Experimentally, Al2Ce (Fd-3m) has an ordered moment of 0.63 μB (for Ce, site-averaged ordered moment).
Task: estimate the r²SCAN result for hexagonal Al2Ce (space group #191).
Answer: largest site-resolved magnetic moment 0.87 μ_B, μ_0M_s 0.00 T, abs(P(EF)) 0.0 % and E(lowest non-FM order) − E(FM) -5 meV per magnetic atom